DFT results

Crystal; Space group; Case; Method; Remark; log₁₀ of the permeability Φ (atoms m⁻¹ s⁻¹) at 100 °C; log₁₀ of the permeability Φ (atoms m⁻¹ s⁻¹) at 400 °C; log₁₀ of the permeability Φ (atoms m⁻¹ s⁻¹) at 800 °C
RuAl; Pm-3m; Br migration by the interstitial mechanism, under 1 bar of Br2, as if the solution stayed dilute and no compound formed; r2SCAN + harmonic transition-state theory; "not checked against measurements; the small cell strains the interstitial, raising its energy; the small cell strains the saddle, raising its energy"; -87.5; -40.7; -19.0
tungsten monocarbide (WC); P-6m2, no. 187; O hopping between interstitial positions, direction of maximum diffusivity, only weakly anisotropic, in 1 bar H2O + 1 bar H2, extrapolated from the dilute limit ignoring compound formation; RPBE + harmonic transition-state theory on rescaled r2SCAN geometries and vibrations; "not checked against measurements; a lower path may have been missed"; -80.0; -35.1; -14.2
zirconium disilicide (ZrSi2); Cmcm, no. 63; S hopping between interstitial positions, parallel to [100], the direction of highest diffusivity, in 1 bar H2S + 1 bar H2, treated as a dilute solid solution with no compound phases, at equilibrium S replaces one Si and pushes it off its site; RPBE + harmonic transition-state theory on rescaled r2SCAN geometries and vibrations; "not checked against measurements; one saddle of the network is mostly a move of host atoms, with an assumed prefactor"; -40.9; -13.8; -1.2
nickel (Ni); Fm-3m, no. 225; S hopping between interstitial positions, FM order, S2 atmosphere at 1 bar, ideal dilute solution model, compound phases excluded; r2SCAN + harmonic transition-state theory on rescaled RPBE geometries and vibrations; "not checked against measurements; this functional tends to overestimate metals' moments"; -22.1; -4.1; 4.4